* m-ZrO2, N_O, charge 0, spin 1/2, on the O site with 3 Zr at a mean 2.09 Å, about C1 symmetry, nucleus: Zr with 6 O at 2.04 to 2.27 Å and 1 N at 2.20 Å, 2.2 Å from the atom with the most spin: hybrid DFT (HSE06) (remark: this charge is never the stable one; the isotropic part is numerically unsure by about 3 MHz; the isotropic part lacks core polarization) isotropic ⁹¹Zr hyperfine coupling a 9.71 MHz
* HfZrO4 in Pc, interstitial O, polar orthorhombic phase, Hf and Zr in alternate (001) planes, charge -1, spin 1/2, about C1 symmetry, nucleus: Zr with 8 O at 2.07 to 2.51 Å, 2.11 Å from the atom with the most spin: r2SCAN on HSE06 geometries (remark: this charge is never the stable one; the isotropic part is numerically unsure by about 3 MHz; the isotropic part lacks core polarization; in a test radical the isotropic part was over 25% off the all-electron value) isotropic ⁹¹Zr hyperfine coupling a 13.8 MHz